Calculated properties

HSE06 on r2SCAN geometries run on amorphous InGaZnO_x (In/Ga/Zn molar ratio 1/4/1), Ga atom (neighbours O at 1.81, 1.85, 1.86 and 1.92 Å; nearest metal Ga at 2.90 Å; 4.75 Å from the defect) at an O vacancy (charge +1; the missing O was bonded to 1 In, 2 Ga and 1 Zn; nearest metals In at 2.1 Å, Ga at 2.4 Å, Zn at 2.6 Å, Ga at 2.8 Å and Zn at 3.2 Å) (remark: not checked against measurements; a learned potential made the glass; this method's Ga and In couplings were 30 to 70% too small in two measured radicals; the isotropic part lacks core polarization; this form is never the stable one in HSE06) finished: Fermi contact term of the ⁶⁹Ga nucleus = 85.0 MHz, smallest-magnitude principal component of the ⁶⁹Ga HFC tensor = 83.0 MHz, principal ⁶⁹Ga HFCC (middle in magnitude) = 83.0 MHz, ⁶⁹Ga hyperfine principal value (largest in magnitude) = 90.0 MHz
DFT (r2SCAN) run on monoclinic ZrO2, Cl–C complex (Cl_O–C_O), charge +3, at a 3-fold site of O, C1 symmetry, local vibrational mode: the only one, mainly a stretch of O-C (remark: its lab check passed, but had no case like this) finished: ¹²C→¹³C isotope shift of the harmonic frequency for the defect's C atom = -22.1 1/cm, harmonic isotopic shift on replacing ¹⁶O with ¹⁸O at a site 1.44 Å from the defect's C = -13.0 1/cm
ωB97M-V/C-PCM//B3LYP-D4 run on the aqueous cleavage of the Sc-O bond of Sc(OH)2(H2O)-OSc(OH)2(H2O) (a cluster model of Sc2O3) by HF, 3 further explicit waters, etchant at 1 mol/L, an alternative to the lowest path found, a path on which the metal first binds the new group (remark: this method missed its lab check; the metal has fewer neighbors than in many solids, so may react far more easily than its film; the metal may hold too few waters; ωB97M-V's barriers on metals are below measured ones; forms with a further bridge, which can be much lower, were left out) finished: effective activation Gibbs energy at 25 °C (maximum rise above the lowest preceding minimum, reactants included) = 60.2 kJ mol⁻¹
DFT-PBEsol run on polar orthorhombic HfO2 (space group Pca2₁), (101) film, biaxial strain ε = 0%, uniform switching, oxygen passing through the cation planes via the Pbcm structure (remark: the same calculation in r2SCAN+rVV10 missed its lab check; real films switch at far lower fields) finished: forward intrinsic coercive field (maximum-slope estimate from the switching path) = 18.2 MV/cm, intrinsic coercive field from the maximum slope of the switching path, backward = 18.2 MV/cm
HSE06//r2SCAN+rVV10 run on initially bare In2O3(111) slab in the bixbyite structure with 3.4 O/nm² removed and 2 Cl added in place of each, A = 1.78 nm² per surface cell (remark: a rebuilt layer, which a real surface needn't reach) finished: shift of the vacuum level from the unmodified surface, relative to the potential deep in the slab = 0.80 eV
scalar-relativistic r2SCAN run on isolated system of one neutral rubidium atom and one neutral tungsten atom, lowest electronic state found, classical scattering, repulsive part of the potential, Rb projectile on a stationary W target, lab-frame energy (remark: not checked against measurements) finished: nuclear contribution to the stopping cross section at 146 eV = 324 eV Å², nuclear contribution to the stopping cross section at 439 eV = 619 eV Å², nuclear contribution to the stopping cross section at 1465 eV = 1160 eV Å², nuclear contribution to the stopping cross section at 4395 eV = 1920 eV Å²
harmonic transition-state theory on RPBE//rev-vdW-DF2 run on elementary step CH3C(O)NCH2* + O* → CH3C(O)NCH* + OH* on Ir(111) finished: log10 of the forward reaction rate per site in s⁻¹ at unit coverages and 200 °C = 0.1, log10 of the forward reaction rate per site in s⁻¹ at unit coverages and 300 °C = 2.4, log10 of the forward reaction rate per site in s⁻¹ at unit coverages and 400 °C = 4.0, log10 of the backward rate constant in site⁻¹ s⁻¹ at 300 °C and unit coverages = 5.6
transition-state theory on optB88-vdW//r2SCAN+rVV10 (no better than guessing on published processes) run on bare C54-TiSi2(001) versus amorphous SiO2 with 4.1 OH per nm², initial uptake of (ethylcyclopentadienyl)(pyrrolyl)ruthenium with no inhibitor, precursor at 10 Pa (remark: r2SCAN+rVV10 missed its lab check on sticking probabilities; first steps on ideal surfaces, not a film's selectivity; one patch of a glass that a learned potential made; the limits are for a further step that takes 1 s or no time; the slab has a lower form; this approach missed its lab check on selectivity; uptake on SiO2 is rough; uptake on TiSi2(001) may be too high) finished: lower-bound log₁₀ uptake-rate ratio, TiSi2(001)/SiO2, at 250 °C = 0.0, log10(r_TiSi2(001)/r_SiO2) upper bound (250 °C) = 2.4
DFT (r2SCAN) run on glassy InGaZnO4, O atom (bonded to 1 In and 2 Ga; 3.75 Å from the defect) at an O vacancy holding one H (charge -1; as H on metal; the missing O was bonded to 3 In and 1 Ga; nearest metals In at 1.6 Å, In at 1.8 Å, In at 2.2 Å, Zn at 3.5 Å and Ga at 3.6 Å) (remark: not checked against measurements; a learned potential made the glass; metals trap two of the electrons, and in HSE06 such forms are almost never as stable as charge +1; without the cell's charged background, about 0.2 eV higher per unit of positive charge; with the core hole its sign may differ) finished: initial-state ΔBE(O 1s) vs. the O mean in the defect-free film = 0.05 eV, initial-state O 1s core-level shift (CLS) from the same atom's binding energy in the pristine structure = -0.19 eV
HSE06 on r2SCAN+rVV10 geometries run on polar Pca2₁ phase of ZrO2 doped with N on 3.12% of anion sites and compensated by vacancies on 1.56% of O sites, (001) thin film biaxially strained by 0%, Zr32O61N2 simulation cell (remark: not checked against measurements) finished: theoretical electronic band gap (counting any defect levels) = 4.64 eV
LDA on r2SCAN geometries run on AlAs [F-43m], glide on (111) with slip vector 1/6[11-2], slip between the narrowly spaced planes (glide set), 3% out-of-plane compression, p–V-type work against that constant normal stress counted (remark: not checked against measurements) finished: unstable stacking energy, atoms relaxed only perpendicular to the fault plane = 1464 mJ/m², GSFE at full slip (normal relaxation only) = 30.8 mJ/m²
RPBE//r2SCAN+rVV10 run on N-covered Mo(110) at a coverage of 3.6 N atoms/nm², starting from the clean surface, reaction 1/2 N2(g) → N(surface), A = 0.84 nm² per surface cell (remark: r2SCAN+rVV10 missed its lab check) finished: avg. reaction energy, zero to current coverage = -1.48 eV, mean energy of reaction for raising the coverage from 1.2 per nm² to this value = -1.57 eV
rev-vdW-DF2 run on reaction Ru(dmpd)* + O* → Ru* + CH3C(CH2)CHC(CH3)CH2O* on Ru(0001), dmpd: 2,4-dimethylpentadienyl (remark: this method puts whole depositions too far uphill) finished: reaction energy for separately adsorbed reactants and products = 0.80 eV
r2SCAN+rVV10 run on polar Pca2₁ phase of ZrO2 with 12.5 cat.% Y and 6.25 cat.% Mo, fully relaxed, one Zr26Y4Mo2O64 SQS, uniform switching through the tetragonal P4_2/nmc structure finished: mean anion displacement relative to the cations = 0.498 Å, average dynamical charge per anion along the switching path = -1.95 e
PBEsol ΔSCF on r2SCAN+rVV10 geometries run on Si0.5Ge0.5(100)-(2×1):H with one H per dimer atom, Cl atom (in Cl2Si; bonded to Si; one of 2 alike) of reacted SiCl2 (inserted into a surface Ge-Si bond), 0.82 nm⁻² coverage (remark: its lab check passed, but had no case like this; one random arrangement of the alloy; other products may be lower) finished: binding energy Eb of the chlorine 2p3/2 level with respect to the vacuum level of the surface without adsorbates (calibrated to one measured line) = 204.04 eV
r2SCAN+rVV10 run on clean TiN(100) surface, MoCl5 adsorbed on a full inhibitor layer of CF3COOH (bound by CF3COOH → C2O2F3* + ½ H2; 5.6 per nm²), slab cell with a surface area of 1.78 nm² (remark: not checked against measurements) finished: non-dissociative adsorption energy (negative if bound) = -0.37 eV
HSE06 on r2SCAN+rVV10 geometries run on a stack of WS2, MoS2 and WS2 (bottom to top) in AbA BcB CbC stacking, sites lettered from the bottom, anions in capitals, strained to a common lattice (remark: not checked against measurements) finished: layer-resolved CBM weight (layer 2, numbered bottom to top) = 100 %, layer-resolved CBM weight (layer 3, numbered bottom to top) = 0.00 %
r2SCAN+rVV10 run on CoCp2 adsorbed on β-Si3N4(0001) with 6.0 NH2 and 6.0 NH per nm², non-dissociative adsorption, θ = 0.67 nm⁻² finished: distortion energy of the surface on adsorption = 0.01 eV, adsorbate deformation energy = 0.00 eV, interaction energy of adsorbate and substrate frozen in their adsorbed geometries = -0.54 eV, nonlocal vdW term of the adsorption energy = -0.38 eV
ωB97X-D3(BJ) run on gaseous MoCl4(OtBu)⁻, triplet, anion of: (tert-butoxo)tetrachloromolybdenum finished: Hirshfeld partial charge on molybdenum = 0.58 e, lowest Hirshfeld partial charge on any Cl atom = -0.40 e, max. Hirshfeld charge on one Cl atom = -0.29 e, Hirshfeld (stockholder) charge of the t-butoxy moiety = -0.25 e, Hirshfeld Nα − Nβ for the Mo atom = 1.63, least positive Hirshfeld spin population of any chlorine atom = 0.05
transition-state theory on HSE06-D3(BJ)//r2SCAN+rVV10 run on alpha-AlF3 (01-12) slab with one surplus AlF3 formula unit on the surface, ligand transfer F* + HCl → Cl* + HF, which hands Cl to the added Al atom (originally bonded to 5 F), A = 1.92 nm² per surface cell (remark: r2SCAN+rVV10 missed its lab check on barriers; a higher saddle may lie on the way; the barrier may be largely the molecule's release from another site) finished: log10 of the pseudo-first-order rate constant in s⁻¹ per free site, from the gas at 1 Torr and 250 °C = -3.2, log10 of the pseudo-first-order rate constant in s⁻¹ per free site, from the gas at 1 Torr and 350 °C = -2.2, log10(k/s⁻¹) from the adsorbed state at 150 °C = -4.8, log10(k/s⁻¹) from the adsorbed state at 250 °C = -1.3, log10(k/s⁻¹) from the adsorbed state at 350 °C = 1.1
r2SCAN+rVV10 run on pristine Cu(111), bis(ethylcyclopentadienyl)ruthenium adsorbed on a full inhibitor layer of pivalic acid (bound by tBuCOOH → C5H9O2* + ½ H2; 3.4 per nm²), less one molecule per cell,, slab cell with a surface area of 1.48 nm² (remark: the inhibitors move aside, over an unknown barrier) finished: d(C_ads–Cu_surf), shortest = 2.71 Å, precursor Ru height above the top non-hydrogen atom of the undisturbed layer = -0.1 Å, net molecular charge in the adsorbed state (Bader partitioning) = 0.03 e
LAK on r2SCAN geometries run on amorphous ternary oxide containing indium and zinc in a mole ratio of 1 to 3, Zn atom (bonded to 4 O at 1.93 to 1.98 Å) (the lower in coupling of 2 such), pristine structure from quench run 2 (remark: such values missed their lab check; a learned potential made the glass) finished: ⁶⁷Zn quadrupolar coupling constant C_Q = -12.8 MHz
PBE0-D3(BJ)//ωB97X-D3(BJ) run on reactant-side complex in the gas-phase protolytic ligand exchange AlCl3 + (CH3)2NNH2 → Al(CH3N(CH3)NH)Cl2 + HCl, in the singlet electronic state (remark: not checked against measurements) finished: 298 K enthalpy referenced to the isolated reactants = -178.9 kJ mol⁻¹
LAK on r2SCAN geometries run on glassy Ga2O3, O atom (bonded to 3 Ga; 2.93 Å from the defect) at interstitial H (charge +1; as a hydroxyl; nearest metals Ga at 2.4 Å, Ga at 2.5 Å, Ga at 2.7 Å, Ga at 3.1 Å and Ga at 3.3 Å) (remark: such values missed their lab check; a learned potential made the glass; includes a lasting rearrangement of the glass) finished: ¹⁷O quadrupole coupling constant (C_Q) = 5.61 MHz
rev-vdW-DF2//r2SCAN+rVV10 run on amorphous SiO2 with a surface OH density of 4.1 nm⁻², etch step (*O)2Si(OH)2 + H2O(g) + H2O(g) → (*O)Si(OH)3 + *OH + H2O(g) (H2O breaking the Si-O back bond, with a second H2O as the proton's relay; once the site has reacted with 1 H2O), Si site with initial Si-O bond lengths of 1.61, 1.63, 1.63 and 1.63 Å, cleavage of the 1.63 Å bond, 1.45 nm² surface cell (remark: not checked against measurements; one patch of a glass that a learned potential made; one site of one small amorphous model; the surface is metastable, as it has a lower form) finished: energy of co-adsorption of both molecules prior to reaction (exothermic negative) = -1.38 eV, ΔE (separated reactants → separated products) = -0.29 eV, energy of the separated products relative to the separated reactants for the best site found = -0.39 eV, energy of the adsorbed products relative to the separated reactants = -0.80 eV, E_des of the gaseous product = 0.51 eV
r2SCAN+rVV10 run on RuCp2 adsorbed on bare W(110), coverage 0.88 per nm², intact (remark: partly dissociated, with a bond stretched by over 18%) finished: Bader charge on the adsorbate (net, positive for electron loss) = -1.66 e, adsorption-induced work function change = -1.51 eV
r2SCAN + T-matrix and Boltzmann transport run on rutile SnO2 [P42/mnm], Pt on Sn's site, neutral, averaged over directions (remark: this method missed its lab check) finished: threshold defect concentration (10% decrease in lattice thermal conductivity κ_lat, 300 K) = 8.5e+19 cm^-3
B2GP-PLYP-D3(BJ)//ωB97X-D3(BJ) run on gas-phase ion-pair formation e⁻ + SnCl2(py) → SnCl(py)⁺ + Cl⁻ + e⁻, py: pyridine (remark: not checked against measurements) finished: thermochemical threshold at 0 K = 6.25 eV
hybrid DFT (HSE06) run on zinc-blende ZnSe [F-43m], interstitial C, with the pure elements as reservoirs (remark: a lower state may be missing; not checked against measurements) finished: formation energy (EF = Eg/2) = 5.83 eV, equilibrium charge state for a mid-gap Fermi level = 0.00 e, ΔEf(q = +3) with the Fermi energy at the VBM = 4.38 eV, ΔEf(q = +2) with the Fermi energy at the VBM = 4.39 eV, ΔEf(q = +1) with the Fermi energy at the VBM = 4.85 eV, ΔEf(q = 0) with the Fermi energy at the VBM = 5.83 eV
PBE0-D3(BJ)//ωB97X-D3(BJ) run on the gas-phase dissociative ionization e⁻ + Hguan → CH3CHNC(N(CH3)2)NHCH(CH3)2 + CH3⁺ + 2 e⁻, parent molecule: N,N'-diisopropyl-N'',N''-dimethylguanidine finished: thermochemical threshold at 0 K = 13.05 eV
scalar-relativistic PBE0 run on isolated system of one neutral hydrogen atom and one neutral calcium atom, lowest state found, referenced to the free atoms (remark: not checked against measurements) finished: interaction energy at a separation of 0.05 Å = 4120.5 eV, interaction energy at a separation of 0.07 Å = 2638.4 eV, interaction energy at a separation of 0.1 Å = 1579.9 eV, interaction energy at a separation of 0.125 Å = 1120.4 eV, interaction energy at a separation of 0.15 Å = 836.9 eV, interaction energy at a separation of 0.2 Å = 519.6 eV
r2SCAN+rVV10//rev-vdW-DF2 run on NH3(a) + O(a) → NH2(a) + OH(a) on NiSi2(111) (Si-terminated) (remark: not checked against measurements) finished: reaction energy for separately adsorbed reactants and products = -1.22 eV